Simulation summary

## rhombohedral MgSiP2 in R-3m, (10-10) slab, d_slab = 4.1 Å
GGA-PBE results
density of states N(E) averaged over approximately EF ± 0.2 eV: 0.397 states/eV per atom

## monoclinic AlNbO4
GGA-PBE results
min. internuclear distance: 1.802 Å

## rock-salt PbSe in Fm-3m
r²SCAN results
remark: doubtful: it includes the strain energy of another functional's geometry
formation energy from the elements: -0.7 eV atom⁻¹
observed: formation enthalpy -102.9 kJ/mol (298 K)

## LaCu2Si2 in I4/mmm, Ga substituting for Si, 1 in 10
GGA-PBEsol results
lattice parameter along the a axis: 4.128 Å
c lattice constant: 9.817 Å
⟨dNN⟩ (dopant site, 5-fold coordination): 2.475 Å
change in cell volume per atom: 0.764 %

## 2H-AlN, (10-10) slab, d_slab = 8.1 Å
GGA-PBEsol results
calculated bandgap energy: 2.6 eV
observed: bulk AlN (wurtzite, P63mc): band gap 6.0 eV (300 K)

## L10 TiAl
AM05 results
density of states N(E) averaged over approximately EF ± 0.2 eV: 0.925 states/eV per atom
average Fermi velocity: 3.661 10⁵ m/s

## In4Te2SeS, sheet
GGA-PBEsol results
EA: 4.5 eV

## ScGeSbTe4 in R3m, neutral Te vacancy (next to 3 Sb and 3 Sc), 28-atom cell, from the pure elements
r²SCAN+rVV10 results
E_f: 3.0 eV

## rhombohedral Zr2Ti3N5 in R-3m, O_N (next to 6 Ti), doped with 20% oxygen
GGA-PBEsol results
density of states N(E) averaged over approximately EF ± 0.4 eV: 0.443 states/eV per atom

## hexagonal Li3Mg3Hg2 in P-6m2, Al_Hg (site 2 of 2), 1-in-6 replacement
GGA-PBEsol results
lattice parameter along the a axis: 6.027 Å
c lattice constant: 4.797 Å
⟨dNN⟩ (dopant site, 12-fold coordination): 2.957 Å
change in cell volume per atom: -0.043 %

## cubic ScIn3N4 in Pm-3m
r²SCAN results
ΘD (elastic): 560.1 K

## Na2Pt in P63/mmc, (10-10) surface, 4.2 Å film
GGA-PBE results
work function: 2.0 eV

## orthorhombic LaCrO3
RPBE results
remark: not the ground state
largest on-site spin moment: 2.597 μ_B
observed: ordered moment 2.5 μB (orthorhombic perovskite, for Cr, neutron diffraction)

## tetragonal LiNiO2 in I41/amd
GGA-PBE results
density of states N(E) averaged over approximately EF ± 0.4 eV: 0.376 states/eV per atom

## rock-salt TlBr, (001) slab, d_slab = 6.8 Å
PBE0@PBE results
EA: 1.9 eV

## cubic Laves phase NbCr2, Ti_Nb, 1-in-8 replacement
r²SCAN+rVV10 results
density of states N(E) averaged over approximately EF ± 0.4 eV: 0.843 states/eV per atom

## hexagonal CrAl5 in P6322, Fe_Cr, 1-in-6 replacement
GGA-PBE results
remark: doubtful: the run may have ended in a false, metastable or unconverged electronic or spin state
spin polarization near EF: 0.21 %

## monoclinic NbW2S6 in Cm
optB86b-vdW results
remark: doubtful
density of states N(E) averaged over approximately EF ± 0.4 eV: 0.313 states/eV per atom

## HfSnO4 in I41/amd
r²SCAN results
formation energy from the elements: -2.6 eV atom⁻¹

## cubic CsRbW4O12 in F-43m
GGA-PBE results
formation energy from the elements: -2.2 eV atom⁻¹

## tetragonal SnGeO4 in I-4m2
r²SCAN results
direction-averaged hole mass mh (harmonic mean): 2.957 m0

## monoclinic InGa2Al3P6 in Cm, Zn_Ga (site 2 of 2), 1-in-6 replacement
GGA-PBEsol results
remark: doubtful
substitution energy E_sub: 0.9 eV

## rhombohedral Sc2O3 in R-3c
r²SCAN results
remark: doubtful: it includes the strain energy of another functional's geometry
formation energy from the elements: -3.9 eV atom⁻¹
observed: Sc2O3 (Ia-3): formation enthalpy -1918.8 kJ/mol (298 K)

## rutile MnF2 in P42/mnm, Fe substituting for Mn, 1 in 8
GGA-PBEsol results
M_tot per cell: 1 μ_B
largest on-site spin moment: 4.096 μ_B